When F at the C position in GaV₂C MAX phase (on 1 of 8 sublattice sites) is calculated with PBEsol, the ΔE_sub is 0.95 eV. When Zn substituting for Mn in MgMnAu2 (P4/mmm) (1 in 8) is calculated with r2SCAN, the ΔE_sub is 0.17 eV. When Li at the Mg position in Ca₂MgRuO₆ (calcium magnesium ruthenium oxide) (C2/m) (on 1 of 4 sublattice sites) is calculated with HSE06 (remark: doubtful: it includes the strain energy of another functional's geometry), the ΔE_sub is 3.60 eV. When Ta substituting for Nb (site 2 of 2) in HfNb2Mo3N6 (P312) (1 in 6) is calculated with SevenNet-l3i5 (machine-learned potential), the ΔE_sub is -0.12 eV.